Calculated properties

Formula	Space group	Theory	Energy of mixing ΔE_mix (reference states: Mg₂GeO₄ and Zn₂GeO₄, both in space group Fd3̄m) [meV atom⁻¹]
MgZnGeO₄	Imma, orthorhombic	MN15	-2.417